DFT results

Within rev-vdW-DF2, SiH2I2* on Co/Si-terminated CoSi(100) precovered with 5.1 I*/nm² (surface cell area 1.17 nm²) (remark: it may split as it lands; the search may have missed a lower arrangement of the layer) is found to have an adsorbate I–Si bond length of 2.46 Å and a longest silicon-hydrogen bond length in the adsorbate of 1.49 Å.